- Ca5YMg4 [Pmmm]: r²SCAN bulk modulus 27 GPa
- hexagonal SnHfScC [P6₃mc, hexagonal]: r²SCAN bulk modulus 122 GPa